Co2F8NaY (Cmmm, orthorhombic) was studied in r²SCAN+U, where its nearest-neighbour bond length d(Co–F) equals 2.02 Å, its nearest-neighbour bond length d(Y–F) equals 2.16 Å and its nearest-neighbour bond length d(Na–F) equals 2.23 Å.
Within r2SCAN, Ca2Ga7Ge (P-4m2) is found to have a minimum Ga–Ga interatomic distance of 2.44 Å, a nearest-neighbour bond length d(Ga–Ge) of 2.60 Å and a nearest-neighbour bond length d(Ca–Ga) of 3.34 Å.
Within r2SCAN, La2Rh2Sc3 (C2/m, monoclinic) is found to have a nearest-neighbour bond length d(Sc–Rh) of 2.64 Å and a nearest-neighbour bond length d(La–Rh) of 2.97 Å.
BaFeGa3 (Pm-3m, cubic) was studied in r2SCAN, where its nearest-neighbour bond length d(Fe–Ga) equals 2.37 Å and its nearest-neighbour bond length d(Ba–Ga) equals 3.35 Å.
Within r2SCAN, KNO (C2/m, monoclinic) is found to have a minimum N–N interatomic distance of 1.27 Å, a nearest-neighbour bond length d(N–O) of 1.35 Å and a nearest-neighbour bond length d(K–O) of 2.62 Å.
MnFe14Al (Cmmm) was studied in r2SCAN, where its minimum Fe–Fe interatomic distance equals 2.43 Å, its nearest-neighbour bond length d(Fe–Al) equals 2.50 Å and its nearest-neighbour bond length d(Mn–Fe) equals 2.50 Å.
AsCaO4Rb (Cmcm, orthorhombic) was studied in r2SCAN, where its nearest-neighbour bond length d(As–O) equals 1.68 Å, its nearest-neighbour bond length d(Ca–O) equals 2.28 Å and its nearest-neighbour bond length d(Rb–O) equals 2.71 Å.
CuMnNi2 (I-4m2, tetragonal) was studied in r2SCAN, where its nearest-neighbour bond length d(Mn–Ni) equals 2.50 Å and its nearest-neighbour bond length d(Ni–Cu) equals 2.50 Å.
Within r2SCAN, Au2CNTa4 (P-3m1, trigonal) is found to have a nearest-neighbour bond length d(Ta–N) of 2.15 Å, a nearest-neighbour bond length d(Ta–C) of 2.17 Å and a nearest-neighbour bond length d(Ta–Au) of 2.87 Å.
Within r2SCAN, Sc3Sn4 (Cmcm, orthorhombic) is found to have a nearest-neighbour bond length d(Sc–Sn) of 2.89 Å and a minimum Sn–Sn interatomic distance of 2.90 Å.
Within r2SCAN, Ag2AlF5 (Cmcm) is found to have a nearest-neighbour bond length d(Al–F) of 1.78 Å and a nearest-neighbour bond length d(Ag–F) of 2.27 Å.
Within r2SCAN, InZr8 (I4/mmm, tetragonal) is found to have a nearest-neighbour bond length d(Zr–In) of 3.16 Å and a minimum Zr–Zr interatomic distance of 3.16 Å.